Simulation summary

| formula | space group | case | functional | remark | result | experimental value |
|---|---|---|---|---|---|---|
| hexagonal SnSSe | P63mc | - | GW (G0W0@PBE) | - | calculated smallest direct gap 1.482 eV | - |
| monoclinic GeSi2 | Cm | - | PBEsol | - | ΔHf 0.01 eV atom⁻¹ | - |
| hexagonal TaN | P63/mmc | -1.5% (0001) biaxial strain | optB88-vdW | - | calculated electronic band gap 0.00 eV | unstrained TaN (ε, hexagonal B35): band gap 0 eV (a metal, no gap) |
| orthorhombic Mg3PbF8 | Cmmm | - | PBE | doubtful | CBM effective mass 1.11 m₀ | - |